Formula; Symmetry; System; Theory; Computed lowest direct bandgap [eV]
trigonal BaSrAl2Ga2O8; P-3; ε_biax = +0.5% in the (0001) plane; HSE06; 5.355